Crystal & Space group & Method & Result \\
\hline
tetragonal BeS$_5$Zn$_4$ & I-4m2, tetragonal & HSE06 & ε$_∞$ 5.10; frequency of the lowest-lying optic mode at the zone centre 73 1/cm; highest phonon frequency at Γ with the non-analytical term correction 583 1/cm \\
monoclinic Bi$_4$Ga$_4$In$_8$O$_{21}$ & Cm, monoclinic & r2SCAN & ρ 7.58 g/cm3; decomposition energy ΔE$_d$ (compound minus competing phases) 85 meV per atom; cohesion energy 4.35 eV per atom; DOS(E$_F$) 0.05 per eV per atom \\